Simulation summary

| formula | symmetry | case | theory | remark | substitution energy [eV] |
|---|---|---|---|---|---|
| Bi3InS6 | Cm | Sb dopant on a Bi site (site 3 of 3), 1 of 9 replaced | TPSS | doubtful: it includes the strain energy of another functional's geometry | 0.29 |
| MgV2O4 | I4_1/amd | Au dopant on a vanadium site, 1 of 8 replaced | PBEsol | - | 5.78 |
| Ca2Ni4AlSi3 | C222 | Pb dopant on a Si site (4-fold site), 1 of 9 replaced | r2SCAN | - | 1.43 |
| PtNi2Al3 | Pmmm | Ga dopant on an Al site (next to 6 Al, 6 Ni and 2 Pt), 1 of 12 replaced | HSE06 | - | 0.64 |
| Ti3ZnC2 | P6_3/mmc | Hf dopant on a Ti site (3-fold site), 1 of 24 replaced | r2SCAN+SOC | doubtful: it includes the strain energy of another functional's geometry | 0.14 |
| yttrium indate | P6_3cm | Te dopant on an In site, 1 of 6 replaced | HSE06 | doubtful: it includes the strain energy of another functional's geometry | 3.86 |
| SrCa2Te3 | P-3m1 | Se substituting for Te (next to 3 Ca and 3 Sr), 1 in 12 | r2SCAN+D3(BJ) | doubtful: it includes the strain energy of another functional's geometry | -0.61 |
| ScIn2N3 | Cc | Pb dopant on an In site (site 2 of 2), 1 of 12 replaced | LDA | doubtful: it includes the strain energy of another functional's geometry | 2.00 |
| TiNbFe4 | F-43m | Os dopant on a Fe site, 1 of 16 replaced | LDA | doubtful: it includes the strain energy of another functional's geometry | 0.08 |
| indium monobismuthide | P4/nmm | Ge dopant on an In site, 1 of 16 replaced | r2SCAN | doubtful: it includes the strain energy of another functional's geometry | 0.64 |
| Pb4SeTe3 | Pmmm | Sb dopant on a Pb site (site 2 of 3), 1 of 16 replaced | optB86b-vdW | doubtful: it includes the strain energy of another functional's geometry | 1.02 |
| CaF2-type cobalt disilicide | - | Cr dopant on a Co site, 1 of 8 replaced | PET-OMat-S (machine-learned potential) | - | 1.86 |
| tetragonal molybdenum digermanide | - | Ag dopant on a Ge site, 1 of 18 replaced | rVV10 | doubtful: it includes the strain energy of another functional's geometry | 1.41 |
| SrPdSn3 | I4mm | Ba dopant on a Sr site, 1 of 5 replaced | r2SCAN | - | -0.39 |
| Ti8CN4 | P-4m2 | Nb dopant on a Ti site (site 4 of 4), 1 of 16 replaced | PBEsol | - | 0.68 |
| Be12Pd | I4/mmm | Ag dopant on a Pd site, 1 of 4 replaced | r2SCAN | - | 2.37 |